DFT results

Formula	Symmetry	Theory	Result
Mg3 N4 W1	Pmn2₁	AMSET without the carriers' screening of phonons (r2SCAN's bands fitted to HSE06's, with spin-orbit coupling)	polar optical phonon (POP) fraction of intrinsic hole scattering at 900 K 79 %; AMSET p-type PF_best/PF_worst at 900 K and the optimal doping for the best axis 3.5; maximum p-type power factor along the best axis at 900 K from AMSET 8.1 μW/(cm K²); σ (p = 10¹⁹ cm⁻³, 900 K, AMSET) 1 S/cm; hole mobility at p = 10¹⁹ cm⁻³ and 900 K (AMSET) 1 cm²/Vs
Ca2 Ga2 O5	Ima2	r²SCAN	density ρ 4.58 g/cm3; formation energy with respect to competing phases 9 meV/atom; E_coh 5.30 eV/atom